Simulation summary

At the r2SCAN+U level, perovskite VKF3 shows a K 3p electron count per atom (filled states) of 6.0, a band center ε_3p − E_VBM of occupied K states of -14.51 eV, a V 3d electron count per atom (filled states) of 3.4, a band center ε_3d − E_VBM of occupied V states of -0.84 eV, a F 2p electron count per atom (filled states) of 5.7 and a band center ε_2p − E_VBM of occupied F states of -6.25 eV. According to r2SCAN meta-GGA, BaBr2·2H2O (C2/c, #15) has an average Bader charge of Ba of 1.65 e, an average Bader charge of O of -1.26 e, an average Bader charge of H of 0.60 e and an average Bader charge of Br of -0.77 e.